{"formula": "the aqueous cleavage of the Si-O bond of SiF3-OSiH3 (a cluster model of SiO2) by water (helped by F⁻)", "case": "3 further explicit waters, etchant at 1 mol/L, associative path", "xc": "DLPNO-CCSD(T)/CBS//B3LYP-D4 plus ωB97M-V/SMD solvation", "remark": "this method missed its lab check", "ΔG‡ at 25 °C (maximum rise in G from the reactants or any prior minimum) [kJ/mol]": 65.1, "lg(k/s⁻¹) per bond from Eyring theory at 25 °C and c(etchant) = 1 mol/L": 1.4}
{"formula": "the aqueous cleavage of the Si-Ge bond of SiH2(GeH3)-GeH3 (a cluster model of SiGe) by H3PO4", "case": "3 further explicit waters, etchant at 1 mol/L, direct path with no adduct", "xc": "LC-ωPBE-D3(BJ)/SMD//B3LYP-D4", "remark": "this method missed its lab check; ωB97M-V's barriers for Ge and SiGe are far above those from measured etch rates", "ΔG‡ at 25 °C (maximum rise in G from the reactants or any prior minimum) [kJ/mol]": 130.1, "lg(k/s⁻¹) per bond from Eyring theory at 25 °C and c(etchant) = 1 mol/L": -10.0}
{"formula": "wet-chemical oxidation of the germanium–silicon bond in Ge(OH)2F–SiH3 (SiGe cluster model) by aqueous peracetic acid", "case": "stepwise oxidation mechanism, 3 additional explicit waters, etchant concentration 1 mol/L", "xc": "PBE0-D3(BJ)/SMD//B3LYP-D4", "remark": "this method missed its lab check; a lower path may exist; ωB97M-V's barriers for Ge and SiGe are far above those from measured etch rates", "ΔG‡ at 25 °C (maximum rise in G from the reactants or any prior minimum) [kJ/mol]": 72.4, "lg(k/s⁻¹) per bond from Eyring theory at 25 °C and c(etchant) = 1 mol/L": 0.1}
{"formula": "aqueous Y-O scission with HF2⁻ as the etching species (Y(OH)2(H2O)-OY(OH)2(H2O) cluster for Y2O3)", "case": "microsolvated by 3 additional H2O, etchant at 1 M, associative route (new group binds the metal first), not the lowest identified", "xc": "LC-ωPBE-D3(BJ)/SMD//B3LYP-D4", "remark": "this method missed its lab check; the metal has fewer neighbors than in many solids, so may react far more easily than its film; the metal may hold too few waters; ωB97M-V's barriers on metals are below measured ones; forms with a further bridge, which can be much lower, were left out", "ΔG‡ at 25 °C (maximum rise in G from the reactants or any prior minimum) [kJ/mol]": 47.8}
{"formula": "aqueous HO2⁻ oxidation of the Ge–Si bond in SiGe below its native oxide (modeled by the cluster Ge(OSiH3)2(SiH3)-SiH3)", "case": "3 extra explicit H2O, [etchant] = 1 M, multistep oxidation, not the lowest path found", "xc": "r2SCAN-D4/SMD//B3LYP-D4", "remark": "this method missed its lab check; rough, as a constrained structure stands in for a saddle; ωB97M-V's barriers for Ge and SiGe are far above those from measured etch rates", "ΔG‡ at 25 °C (maximum rise in G from the reactants or any prior minimum) [kJ/mol]": 29.9}
{"formula": "the aqueous cleavage of the Si-C bond of Si(CH2SiH3)(OH)2-CH2SiH3 (a cluster model of SiC or SiCO) by acid hydrolysis with H3O⁺", "case": "3 further explicit waters, etchant at 1 mol/L, direct path with no adduct", "xc": "ωB97M-V/SMD//B3LYP-D4", "remark": "this method missed its lab check; a lower path may exist; probably too high, as the hydronium must stay beside the bond", "ΔG‡ at 25 °C (maximum rise in G from the reactants or any prior minimum) [kJ/mol]": 158.2, "lg(k/s⁻¹) per bond from Eyring theory at 25 °C and c(etchant) = 1 mol/L": -14.9, "dilute-limit log k at 25 °C (k = second-order Eyring rate constant per bond in M⁻¹ s⁻¹)": -14.9}
{"formula": "the aqueous cleavage of the Si-O bond of SiF3-OPO(OH)2 (a cluster model of phosphosilicate glass) by HF2⁻", "case": "3 further explicit waters, etchant at 1 mol/L, an alternative to the lowest path found, associative path", "xc": "ωB97M-V/SMD//B3LYP-D4", "remark": "this method missed its lab check", "ΔG‡ at 25 °C (maximum rise in G from the reactants or any prior minimum) [kJ/mol]": 30.7}
{"formula": "the aqueous oxidation of the Ge-Si bond of Ge(SiH3)(OH)2-SiH3 (a cluster model of SiGe) by H2SO5", "case": "3 further explicit waters, etchant at 1 mol/L, its parts already together, multistep oxidation", "xc": "LC-ωPBE-D3(BJ)/SMD//B3LYP-D4", "remark": "this method missed its lab check; a lower path may exist; ωB97M-V's barriers for Ge and SiGe are far above those from measured etch rates", "ΔG‡ at 25 °C (maximum rise in G from the reactants or any prior minimum) [kJ/mol]": 111.6, "log10 k (Eyring, per bond, k in s⁻¹, 25 °C, 1 M preassociated etchant)": -6.8}
{"formula": "aqueous cleavage of the In-O bond of In(OH)2(H2O)-OGa(OH)2(H2O) (a cluster model of an oxide of In, Ga, Zn or Sn, such as IGZO or ITO) by oxalic acid", "case": "plus 3 explicit H2O, etchant conc. 1 M, route beginning with attachment of the incoming group to the metal", "xc": "LC-ωPBE-D3(BJ)/SMD//B3LYP-D4", "remark": "this method missed its lab check; the metal has fewer neighbors than in many solids, so may react far more easily than its film; the metal may hold too few waters; ωB97M-V's barriers on metals are below measured ones; forms with a further bridge, which can be much lower, were left out", "ΔG‡ at 25 °C (maximum rise in G from the reactants or any prior minimum) [kJ/mol]": 70.4, "lg(k/s⁻¹) per bond from Eyring theory at 25 °C and c(etchant) = 1 mol/L": 0.5}
{"formula": "SiF3-H oxidation at the Si-H bond (oxidant: H2O2, solvent: water)", "case": "stepwise oxidation mechanism, 3 additional explicit waters, etchant concentration 1 mol/L", "xc": "PBE0-D3(BJ)/SMD//B3LYP-D4", "remark": "this method missed its lab check", "ΔG‡ at 25 °C (maximum rise in G from the reactants or any prior minimum) [kJ/mol]": 59.1, "lg(k/s⁻¹) per bond from Eyring theory at 25 °C and c(etchant) = 1 mol/L": 2.4}
{"formula": "aqueous-phase H2O2 oxidation of the Si(SiH3)2(OH)-SiH3 cluster model of Si at its Si-Si bond", "case": "1 further explicit water, etchant at 1 mol/L, multistep oxidation", "xc": "ωB97M-V/C-PCM//B3LYP-D4", "remark": "this method missed its lab check", "ΔG‡ at 25 °C (maximum rise in G from the reactants or any prior minimum) [kJ/mol]": 126.2, "lg(k/s⁻¹) per bond from Eyring theory at 25 °C and c(etchant) = 1 mol/L": -9.3}
{"formula": "the aqueous cleavage of the Si-N bond of Si(NHSiH3)2(OH)-NHSiH3 (a cluster model of silicon nitride) by water (helped by ethylenediamine)", "case": "3 further explicit waters, etchant at 1 mol/L, an alternative to the lowest path found, associative path", "xc": "LC-ωPBE-D3(BJ)/SMD//B3LYP-D4", "remark": "this method missed its lab check; ωB97M-V's Si-N barriers are far below those from measured etch rates", "ΔG‡ at 25 °C (maximum rise in G from the reactants or any prior minimum) [kJ/mol]": 60.9}
{"formula": "aqueous cleavage of the Si-O bond of SiF3-OPO(OH)2 (a cluster model of phosphosilicate glass) by F⁻", "case": "3 added explicit waters, c(etchant) = 1 mol/L, along the associative path", "xc": "PBE0-D3(BJ)/SMD//B3LYP-D4", "remark": "this method missed its lab check", "largest free energy barrier at 25 °C measured from the reactants or any preceding on- or off-pathway minimum [kJ/mol]": 32.6, "lg(k/s⁻¹) per bond from Eyring theory at 25 °C and c(etchant) = 1 mol/L": 7.1}
{"formula": "the aqueous cleavage of the Si-O bond of Si(OH)3-OSiH3 (a cluster model of SiO2) by HO2⁻ (keeping its O-O bond)", "case": "3 further explicit waters, etchant at 1 mol/L, associative path", "xc": "r2SCAN-D4/SMD//B3LYP-D4", "remark": "this method missed its lab check", "ΔG‡ at 25 °C (maximum rise in G from the reactants or any prior minimum) [kJ/mol]": 64.0, "lg(k/s⁻¹) per bond from Eyring theory at 25 °C and c(etchant) = 1 mol/L": 1.6}
{"formula": "the aqueous cleavage of the Ge-Ge bond of GeH2(GeH3)-GeH3 (a cluster model of germanium) by HF", "case": "3 further explicit waters, etchant at 1 mol/L, direct path with no adduct", "xc": "r2SCAN-D4/SMD//B3LYP-D4", "remark": "this method missed its lab check; ωB97M-V's barriers for Ge and SiGe are far above those from measured etch rates", "ΔG‡ at 25 °C (maximum rise in G from the reactants or any prior minimum) [kJ/mol]": 153.8, "lg(k/s⁻¹) per bond from Eyring theory at 25 °C and c(etchant) = 1 mol/L": -14.2}
{"formula": "H3PO4-induced Ga–O cleavage of Ga(OH)2(H2O)–OZn(OH)(H2O)2 in the aqueous phase (cluster representing an oxide of In, Ga, Zn or Sn, such as IGZO or ITO)", "case": "plus 3 explicit H2O, etchant conc. 1 M, route beginning with attachment of the incoming group to the metal", "xc": "LC-ωPBE-D3(BJ)/SMD//B3LYP-D4", "remark": "this method missed its lab check; the metal has fewer neighbors than in many solids, so may react far more easily than its film; the metal may hold too few waters; ωB97M-V's barriers on metals are below measured ones; forms with a further bridge, which can be much lower, were left out", "ΔG‡ at 25 °C (maximum rise in G from the reactants or any prior minimum) [kJ/mol]": 49.0, "lg(k/s⁻¹) per bond from Eyring theory at 25 °C and c(etchant) = 1 mol/L": 4.2}
{"formula": "Si–O bond cleavage in SiF3-OB(OH)2 (a borosilicate glass cluster model) by OH⁻ in aqueous solution", "case": "3 added explicit waters, c(etchant) = 1 mol/L, along the associative path", "xc": "DLPNO-CCSD(T)/CBS//B3LYP-D4 plus ωB97M-V/SMD solvation", "remark": "this method missed its lab check", "ΔG‡ at 25 °C (maximum rise in G from the reactants or any prior minimum) [kJ/mol]": 78.3, "lg(k/s⁻¹) per bond from Eyring theory at 25 °C and c(etchant) = 1 mol/L": -0.9}
{"formula": "aqueous cleavage of the B-N bond of B(OH)2-NHB(NH2)2 (a cluster model of boron nitride) by water", "case": "associative route in pure H₂O, 3 explicit waters in addition to the reactants", "xc": "PBE0-D3(BJ)/SMD//B3LYP-D4", "remark": "this method missed its lab check", "ΔG‡ at 25 °C (maximum rise in G from the reactants or any prior minimum) [kJ/mol]": 77.6, "log10(k_Eyring/s⁻¹) per bond at 25 °C in pure water": -0.8}
{"formula": "SiON wet-etch step in which HF2⁻ cleaves the Si-N bond of the model cluster Si(OSiH3)3-NHSiH3 in water", "case": "3 added explicit waters, c(etchant) = 1 mol/L, along the associative path", "xc": "PBE0-D3(BJ)/SMD//B3LYP-D4", "remark": "this method missed its lab check; ωB97M-V's Si-N barriers are far below those from measured etch rates", "ΔG‡ at 25 °C (maximum rise in G from the reactants or any prior minimum) [kJ/mol]": 54.5, "lg(k/s⁻¹) per bond from Eyring theory at 25 °C and c(etchant) = 1 mol/L": 3.3}
{"formula": "F⁻-induced Ge-Ge bond breaking in Ge(GeH3)3-GeH3 (a germanium cluster model) in water", "case": "adduct-free direct pathway, 1 M etchant, 3 added explicit waters", "xc": "ωB97M-V/SMD//B3LYP-D4", "remark": "this method missed its lab check; ωB97M-V's barriers for Ge and SiGe are far above those from measured etch rates", "ΔG‡ at 25 °C (maximum rise in G from the reactants or any prior minimum) [kJ/mol]": 169.9, "lg(k/s⁻¹) per bond from Eyring theory at 25 °C and c(etchant) = 1 mol/L": -17.0, "dilute-limit log k at 25 °C (k = second-order Eyring rate constant per bond in M⁻¹ s⁻¹)": -17.0}
{"formula": "the aqueous cleavage of the B-O bond of B(OH)2-OSi(OH)3 (a cluster model of borosilicate glass) by water (helped by H2PO4⁻)", "case": "3 further explicit waters, etchant at 1 mol/L, associative path", "xc": "r2SCAN-D4/SMD//B3LYP-D4", "remark": "this method missed its lab check", "ΔG‡ at 25 °C (maximum rise in G from the reactants or any prior minimum) [kJ/mol]": 19.3, "lg(k/s⁻¹) per bond from Eyring theory at 25 °C and c(etchant) = 1 mol/L": 9.4}
{"formula": "the aqueous cleavage of the Si-N bond of Si(NH2)2(OH)-NHSiH3 (a cluster model of silicon nitride) by F⁻", "case": "3 further explicit waters, etchant at 1 mol/L, associative path", "xc": "r2SCAN-D4/SMD//B3LYP-D4", "remark": "this method missed its lab check; ωB97M-V's Si-N barriers are far below those from measured etch rates", "ΔG‡ at 25 °C (maximum rise in G from the reactants or any prior minimum) [kJ/mol]": 57.9, "lg(k/s⁻¹) per bond from Eyring theory at 25 °C and c(etchant) = 1 mol/L": 2.7}
{"formula": "Si-N hydrolysis reaction, assisted by H2PO4⁻, in aqueous etching of silicon nitride (modeled as a SiF3-NHSiH3 cluster)", "case": "3 added explicit waters, c(etchant) = 1 mol/L, along the associative path", "xc": "ωB97M-V/C-PCM//B3LYP-D4", "remark": "this method missed its lab check; ωB97M-V's Si-N barriers are far below those from measured etch rates", "ΔG‡ at 25 °C (maximum rise in G from the reactants or any prior minimum) [kJ/mol]": 47.2, "lg(k/s⁻¹) per bond from Eyring theory at 25 °C and c(etchant) = 1 mol/L": 4.5}
{"formula": "attack of two HF molecules in water that cleaves the Si–O bond of Si(OH)2F-OSiH3 (a molecular model of SiO2)", "case": "1 M pre-complexed etchant, +3 explicit H2O, associative route, alternative to the lowest route found", "xc": "DLPNO-CCSD(T)/CBS//B3LYP-D4 plus ωB97M-V/SMD solvation", "remark": "this method missed its lab check", "ΔG‡ at 25 °C (maximum rise in G from the reactants or any prior minimum) [kJ/mol]": 59.3}